Co3NiSi4 in R3 / rev-vdW-DF2 / density of states within about 0.4 eV of the Fermi level: 0.338 states/eV per atom
LiRhAl2 in #225 / DFT-PBEsol / density of states within about 0.4 eV of the Fermi level: 0.376 states/eV per atom
CoPd2Ni in P4/mmm, Cu substituting for Co, 12.5% Cu / DFT-PBE / density of states within about 0.4 eV of the Fermi level: 1.363 states/eV per atom / spin polarisation near the Fermi level: -70.93 % / net spin moment of the cell: 25.55 μB / largest spin moment on one atom: 2.101 μB
Al6AsNSb4 in P3m1 / LAK / density of states within about 0.4 eV of the Fermi level: 0.089 states/eV per atom
CuGaSe2 in #156 / DFT (r2SCAN) / density of states within about 0.4 eV of the Fermi level: 0.168 states/eV per atom
ThCoPb in P-62m / AM05 / density of states within about 0.4 eV of the Fermi level: 0.563 states/eV per atom
Co2NiSi6 in #12, substitutional Sn impurity at the Si site (Sn(Si)) (next to 4 Co), on 1 of 24 sublattice sites / DFT-PBE / density of states within about 0.4 eV of the Fermi level: 0.242 states/eV per atom
Ni6In2BiSb in #25 / DFT-PBE / density of states within about 0.4 eV of the Fermi level: 0.590 states/eV per atom
NbMoCSi in #156, substitutional B impurity at the C site (B(C)), with 11.1% boron / DFT-PBEsol (remark: doubtful: the average over energy may be far from the value at the Fermi level itself, and can even change the other way) / density of states within about 0.4 eV of the Fermi level: 0.610 states/eV per atom
Zr2NbC2N in #164, substitutional W impurity at the Nb site (W(Nb)), on 1 of 4 sublattice sites / DFT (LDA) / density of states within about 0.4 eV of the Fermi level: 0.272 states/eV per atom
Ta3W4Mo in #25, substitutional Nb impurity at the Ta site (Nb(Ta)) (12-fold site), with 8.33% niobium / DFT-PBEsol / density of states within about 0.4 eV of the Fermi level: 0.769 states/eV per atom
Ta3Hf5Si8 in #25 / DFT (r2SCAN) / density of states within about 0.4 eV of the Fermi level: 0.450 states/eV per atom